formula & space group & theory & mixing energy relative to VSiGe and HfSiGe in the F222 structure [meV atom⁻¹] \\
\hline
Ge$_{2}$HfSi$_{2}$V & F222, #22 & SevenNet-0 (machine-learned potential) & 40.46 \\